Computed values

Within DFT-PBEsol, Cs2SnCl4I2 (I4/mmm) is found to have an elastic constant C33 of 11.47 GPa, an elastic constant C44 of 5.76 GPa, a highest zone-centre vibration of the computed cell of 275.2 cm⁻¹, a Poisson's ratio (Hill average) of 0.298, a longitudinal speed of sound in a polycrystal of 2.064 km/s and a transverse speed of sound in a polycrystal of 1.107 km/s.
Au2HfSc2 (P-3m1) was studied in DFT-PBEsol, where its elastic constant C33 equals 128.8 GPa, its elastic constant C44 equals 30.93 GPa, its Drude plasma energy (mean over directions) equals 2.840 eV, its Drude plasma energy (in the basal plane) equals 3.119 eV, its Drude plasma energy (along c) equals 2.177 eV and its resistivity times mean free path, ρλ (mean over directions) equals 18.27 10⁻¹⁶ Ω m².
Pd5Sr (P6/mmm) was studied in DFT-PBEsol, where its elastic constant C33 equals 249.2 GPa, its elastic constant C44 equals 60.28 GPa, its Poisson's ratio (Hill average) equals 0.308, its longitudinal speed of sound in a polycrystal equals 4.656 km/s, its transverse speed of sound in a polycrystal equals 2.451 km/s and its elastic Debye temperature equals 310.9 K.
Within DFT-PBEsol, GeLaPRu2 (I4mm) is found to have an elastic constant C33 of 169.2 GPa, an elastic constant C44 of 86.66 GPa, a Drude plasma energy (mean over directions) of 3.982 eV, a Drude plasma energy (in the basal plane) of 3.110 eV, a Drude plasma energy (along c) of 5.313 eV and a resistivity times mean free path, ρλ (mean over directions) of 15.70 10⁻¹⁶ Ω m².
Within DFT-PBEsol, CGe2PbSi2 (P3m1) is found to have an elastic constant C33 of 177.1 GPa, an elastic constant C44 of 43.24 GPa, a Poisson's ratio (Hill average) of 0.235, a longitudinal speed of sound in a polycrystal of 5.088 km/s, a transverse speed of sound in a polycrystal of 2.995 km/s and an elastic Debye temperature of 362.6 K.
Within DFT-PBEsol, Ge2SiW3Zr3 (P-62m) is found to have an elastic constant C33 of 253.1 GPa, an elastic constant C44 of 120.2 GPa, a Poisson's ratio (Hill average) of 0.297, a longitudinal speed of sound in a polycrystal of 5.357 km/s, a transverse speed of sound in a polycrystal of 2.879 km/s and an elastic Debye temperature of 373.7 K.
Within hybrid DFT (HSE06), PtRu5 (P-62m) is found to have an elastic constant C33 of 728.8 GPa, an elastic constant C44 of 152.7 GPa, a Poisson's ratio (Hill average) of 0.267, a longitudinal speed of sound in a polycrystal of 6.534 km/s, a transverse speed of sound in a polycrystal of 3.683 km/s and an elastic Debye temperature of 512.6 K.
Within DFT (r2SCAN), SrMg2Bi2 (P-3m1) is found to have an elastic constant C33 of 66.35 GPa, an elastic constant C44 of 27.21 GPa, a Poisson's ratio (Hill average) of 0.217, a longitudinal speed of sound in a polycrystal of 3.531 km/s, a transverse speed of sound in a polycrystal of 2.122 km/s and an elastic Debye temperature of 220.1 K.
B3AlP2As2 (R3m) was studied in DFT-PBEsol, where its elastic constant C33 equals 301.6 GPa, its elastic constant C44 equals 29.93 GPa, its Poisson's ratio (Hill average) equals 0.293, its Vickers hardness (empirical estimate) equals 8.781 GPa, its longitudinal speed of sound in a polycrystal equals 7.096 km/s and its transverse speed of sound in a polycrystal equals 3.842 km/s.
Within DFT-PBEsol, MgPt2Zn3 (P6/mmm) is found to have an elastic constant C33 of 303.1 GPa, an elastic constant C44 of 53.42 GPa, a Poisson's ratio (Hill average) of 0.354, a longitudinal speed of sound in a polycrystal of 4.220 km/s, a transverse speed of sound in a polycrystal of 2.008 km/s and an elastic Debye temperature of 267.3 K.
Within DFT (r2SCAN), AuY3Zn2 (P-3m1) is found to have an elastic constant C33 of 128.1 GPa, an elastic constant C44 of 33.27 GPa, a Poisson's ratio (Hill average) of 0.298, a longitudinal speed of sound in a polycrystal of 4.093 km/s, a transverse speed of sound in a polycrystal of 2.197 km/s and an elastic Debye temperature of 257.6 K.
Within DFT (r2SCAN), BSi2Bi (I-42d) is found to have an elastic constant C33 of 138.8 GPa, an elastic constant C44 of 77.36 GPa, a Poisson's ratio (Hill average) of 0.221, a longitudinal speed of sound in a polycrystal of 5.351 km/s, a transverse speed of sound in a polycrystal of 3.202 km/s and an elastic Debye temperature of 392.3 K.
Cl6INa (R-3) was studied in hybrid DFT (HSE06), where its elastic constant C33 equals 18.99 GPa, its elastic constant C44 equals 5.33 GPa, its Poisson's ratio (Hill average) equals 0.273, its longitudinal speed of sound in a polycrystal equals 2.392 km/s, its transverse speed of sound in a polycrystal equals 1.337 km/s and its elastic Debye temperature equals 143.2 K.
Within DFT-PBEsol, Hf2LaNaO6 (R3) is found to have an elastic constant C33 of 191.3 GPa, an elastic constant C44 of 68.34 GPa, a Poisson's ratio (Hill average) of 0.288, a longitudinal speed of sound in a polycrystal of 5.601 km/s, a transverse speed of sound in a polycrystal of 3.057 km/s and an elastic Debye temperature of 429.5 K.
Within DFT-PBEsol, Hf6MoWCo4 (I4/mmm) is found to have an elastic constant C33 of 284.9 GPa, an elastic constant C44 of 54.58 GPa, a Poisson's ratio (Hill average) of 0.346, a longitudinal speed of sound in a polycrystal of 4.339 km/s, a transverse speed of sound in a polycrystal of 2.104 km/s and an elastic Debye temperature of 279.3 K.
PPdSc (P-62m) was studied in DFT-PBEsol, where its elastic constant C33 equals 231.9 GPa, its elastic constant C44 equals 87.13 GPa, its Poisson's ratio (Hill average) equals 0.285, its longitudinal speed of sound in a polycrystal equals 6.210 km/s, its transverse speed of sound in a polycrystal equals 3.404 km/s and its elastic Debye temperature equals 454.4 K.